First-principles data

With r²SCAN+rVV10, we obtain for VPtSbS6 [P-1] a mean atomic volume of 20.5 Å^3/atom.

With DFT-r2SCAN, we obtain for ScCrO3 [Pnma] a mass per unit volume of 4.85 g/cm3, an E_hull (compound itself excluded from the hull) of 22 meV/atom and an E_coh of 6.34 eV per atom.

With r²SCAN+U+rVV10, we obtain for TiO2(N2O4) [P-1] a mass per unit volume of 2.53 g/cm3 and an E_hull (compound itself excluded from the hull) of 52 meV/atom.

Calculations on TiInO3 [C2/m] with r²SCAN+U yield a mean atomic volume of 13.3 Å^3/atom.

With r²SCAN+DMFT at 600 K with a fixed double counting, we obtain for Tc3Mn2C [P4132] (double counting: fixed, bands: r2scan, kelvin: 600) a magnetic-ion PDOS normalized to the total DOS at the poorer DMFT gap edge (0 when the gap is absent or determined by a wide band) of 0.00 %.

With r²SCAN+rVV10, we obtain for MoSnHfTe6 [P3] a formation energy from the elements of -0.45 eV per atom.

Calculations on ReRuIr2 [Cmcm] with DFT-r2SCAN yield a formation energy from the elements of -0.21 eV per atom.

Calculations on Mn3ZnTe4 [P-3m1] with r²SCAN+rVV10 yield a magnetic moment of 0.00 μ_B/atom.

Calculations on ScBeCH [P63mc] with DFT-r2SCAN yield a modulus of rigidity (G) of 124 GPa and a Young's modulus E of 289 GPa.

Calculations on Os4NiVSc2B2 [P4/mbm] with DFT-PBEsol yield a mean atomic volume of 12.6 Å^3/atom.

With DFT-r2SCAN, we obtain for GaSc2N3 [P63mc] a formation energy from the elements of -1.51 eV per atom.

Calculations on SnBiBaF7 [P4mm] with DFT-r2SCAN yield a magnetic moment of 0.00 μ_B/atom.